ScZrTi in P-6m2 by r²SCAN → intensity reflection coefficient at 450 nm 54 %, intensity reflection coefficient at 550 nm 57 %, intensity reflection coefficient at 633 nm 59 %, intensity reflection coefficient at 650 nm 58 %
Ti₄Mo₂C₃P₃ in C2/c by r²SCAN → D(EF) 0.34 per eV per atom
TiWCr2 in Fm-3m by r²SCAN → intensity reflection coefficient at 450 nm 58 %, intensity reflection coefficient at 550 nm 57 %, intensity reflection coefficient at 633 nm 54 %, intensity reflection coefficient at 650 nm 53 %
SrAg₂BiSb in P4/nmm by r²SCAN+rVV10 → small-sphere absorption in water over the 400–700 nm range 13 μm²/μm³, small-sphere absorption in water over the 700–1350 nm range 10 μm²/μm³
Ba₂HfIrO₆ in Fm-3m by r²SCAN → highest pure quadrupole resonance frequency of oxygen 1.48 MHz
Ba₃(SeO₃)₂Br₂ in C2/c by r²SCAN shifted to the HSE06 gap → refractive index at 589 nm at 18° to the c axis 1.76, index of refraction along b at a wavelength of 589 nm 1.85, refractive index at 589 nm in a direction 20° from the a axis 1.86
C₁₄H₁₁Cl₂N in P2₁ by r²SCAN+rVV10 → EFG Vzz (N) -9.51 ×10²¹ V/m², asymmetry parameter η of the N EFG tensor 0.24, magnitude of e²qQ/h at the N site 4.70 MHz, highest pure quadrupole resonance frequency of nitrogen 3.81 MHz
Y8Pd2Zn in C2/m by r²SCAN → EFG Vzz (Pd) -11.2 ×10²¹ V/m², asymmetry parameter η of the Pd EFG tensor 0.44, magnitude of e²qQ/h at the Pd site 179 MHz, highest pure quadrupole resonance frequency of palladium 51.8 MHz, EFG Vzz (Zn) 1.13 ×10²¹ V/m², asymmetry parameter η of the Zn EFG tensor 0.86